Calculated properties

formula & space group & method & result \\
\hline
ScBaKH6 & #216 & r²SCAN+rVV10 & magnetic moment 0.00 Bohr magnetons per atom \\
PdSeS & Cc & DFT (r2SCAN) & D_calc 6.11 g/cm3; E_compound − E_competing phases 33 meV atom⁻¹; cohesive energy (E_coh) 3.50 eV atom⁻¹ \\